Within r²SCAN on HSE06 geometries, a Co-for-Sn substitution (CoSn) in rutile tin(IV) oxide (charge +1, spin 1, about C2v symmetry) (remark: the ground state is unsure) is found to have a total spin-up minus spin-down population of the Co atoms of 0.78 electrons, a total spin-up minus spin-down population of the O atoms of 1.25 electrons and a total spin-up minus spin-down population of the Sn atoms of -0.03 electrons.
Within HSE, a Co-for-Mg substitution (CoMg) in magnesium monoxide (charge 0, spin 3/2, about D2h symmetry) is found to have a total spin-up minus spin-down population of the Co atoms of 2.72 electrons, a total spin-up minus spin-down population of the Mg atoms of 0.01 electrons and a total spin-up minus spin-down population of the O atoms of 0.27 electrons.
A Co-for-Ti substitution (CoTi) in anatase (titanium(IV) oxide) (charge 0, spin 1/2, about C2v symmetry) was studied in HSE (remark: a lower, rearranged state exists), where its total spin-up minus spin-down population of the Co atoms equals 0.94 electrons, its total spin-up minus spin-down population of the O atoms equals 0.06 electrons and its total spin-up minus spin-down population of the Ti atoms equals 0.01 electrons.
Within DD-PBE0 on HSE06 geometries, Co on Hf's site in HfZrO4 (Pc) (polar orthorhombic phase, Hf and Zr in alternate (001) planes, charge -2, spin 3/2, about C1 symmetry) is found to have a total spin-up minus spin-down population of the Co atoms of 2.75 electrons, a total spin-up minus spin-down population of the Hf atoms of 0.01 electrons, a total spin-up minus spin-down population of the O atoms of 0.23 electrons and a total spin-up minus spin-down population of the Zr atoms of 0.01 electrons.
A defect pair of substitutional Zn and an interstitial Co atom (Zn_Si–Co_i) in elemental silicon (charge -1, spin 1, about C3v symmetry) was studied in DD-PBE0 on HSE06 geometries, where its total spin-up minus spin-down population of the Co atoms equals 1.54 electrons, its total spin-up minus spin-down population of the Si atoms equals 0.38 electrons and its total spin-up minus spin-down population of the Zn atoms equals 0.08 electrons.